Simulation summary

When monoclinic Ag$_2$IrF$_8$ (C2/m) is calculated with r2SCAN+rVV10, the nearest neighbours (Ir–F) is 1.89 Å and the nearest neighbours (Ag–F) is 2.20 Å.

When Ta3Ru4 (Pnma) is calculated with r²SCAN, the nearest neighbours (Ta–Ru) is 2.49 Å.

We ran r²SCAN on tetragonal MgAgGa (I4mm) and found that its nearest neighbours (Mg–Ga) is 2.82 Å and its nearest neighbours (Mg–Ag) is 2.85 Å.

When cubic Ti$_2$WCu (Fm$\bar{3}$m) is calculated with r²SCAN, the nearest neighbours (Ti–Cu) is 2.69 Å and the nearest neighbours (Ti–W) is 2.69 Å.

When tetragonal CeRh$_4$B$_4$ (P4$_2$/nmc) is calculated with r²SCAN, the nearest neighbours (B–B) is 1.80 Å, the nearest neighbours (Rh–B) is 2.22 Å and the nearest neighbours (Ce–Rh) is 2.97 Å.

We ran r²SCAN on orthorhombic ScMg$_3$Pd$_2$ (Pmc2$_1$) and found that its nearest neighbours (Mg–Pd) is 2.64 Å and its nearest neighbours (Sc–Pd) is 2.79 Å.

When tetragonal Ta$_5$Co$_4$P$_4$ (I4/m) is calculated with r²SCAN, the nearest neighbours (Co–P) is 2.17 Å and the nearest neighbours (Ta–P) is 2.58 Å.

When K6NaF8 (P-31m) is calculated with r²SCAN, the nearest neighbours (Na–F) is 2.37 Å and the nearest neighbours (K–F) is 2.58 Å.